Computed values

crystal & system & functional & largest C-N bond length inside the adsorbate [Å] \\
\hline
Al(CH3CH(CH2)CH3)(Me-amd) adsorbed on Al-terminated Ni2Al3(10-11) & Me-amd: N,N'-dimethylacetamidinate & rev-vdW-DF2 & 1.55 \\